Calculated properties

C₆H₆N₂O₂Se (space group P1̄) / rVV10 / lowest ω_opt(Γ) (< 0 if imaginary): 45.13 cm⁻¹
C₆H₃I₃ (space group P2₁2₁2₁), pressurized to 1.5 GPa / r²SCAN+D3(BJ) / lowest ω_opt(Γ) (< 0 if imaginary): 25.28 cm⁻¹
Ca2 O3 Y1 (space group P3̄m1) / MACE-MPA-0 (machine-learned potential) / lowest ω_opt(Γ) (< 0 if imaginary): 108.7 cm⁻¹
O6 Pb1 Pd1 Pt2 (space group Cmmm) / MACE-MPA-0 (machine-learned potential) / lowest ω_opt(Γ) (< 0 if imaginary): 63.78 cm⁻¹
Ga2 O1 Sc4 (space group I4/mmm) / MACE-MPA-0 (machine-learned potential) / lowest ω_opt(Γ) (< 0 if imaginary): 102.4 cm⁻¹
Pd7 Ta1 (space group C2/m) / EAM (force field) / lowest ω_opt(Γ) (< 0 if imaginary): 60.66 cm⁻¹
F1 H1 La2 Te2 (space group P6̄m2) / LDA / lowest ω_opt(Γ) (< 0 if imaginary): 86.25 cm⁻¹
Sc3SnC2 (space group P63/mmc) / SevenNet-l3i5 (machine-learned potential) / lowest ω_opt(Γ) (< 0 if imaginary): 53.96 cm⁻¹
WMoRuNi (space group Pmm2) / SevenNet-l3i5 (machine-learned potential) / lowest ω_opt(Γ) (< 0 if imaginary): 21.37 cm⁻¹
Hf1 Na1 O5 P1 (space group C2/c) / SevenNet-0+D3(BJ) (machine-learned potential) / lowest ω_opt(Γ) (< 0 if imaginary): 40.41 cm⁻¹
urea phase IV (CH₄N₂O), pressurized to 0.5 GPa / PET-MAD-S 1.6+D3(BJ) (machine-learned potential) / lowest ω_opt(Γ) (< 0 if imaginary): 72.23 cm⁻¹
Cu3 Fe1 Ni3 (space group R3m) / EAM (force field) / lowest ω_opt(Γ) (< 0 if imaginary): 50.82 cm⁻¹
BaCaBi (space group P4/nmm) / PBEsol+D3(BJ) / lowest ω_opt(Γ) (< 0 if imaginary): 33.29 cm⁻¹
Ga2GeTe4 (space group I-4m2) / PET-OMAD-S (machine-learned potential) / lowest ω_opt(Γ) (< 0 if imaginary): -66.81 cm⁻¹
Fe2 Mn1 (space group P3̄m1) / MACE-MPA-0 (machine-learned potential) / lowest ω_opt(Γ) (< 0 if imaginary): 124.0 cm⁻¹
gray As (space group R3̄m), (0001) plane strained biaxially by +2.4% / PBEsol+D3(BJ) / lowest ω_opt(Γ) (< 0 if imaginary): 126.8 cm⁻¹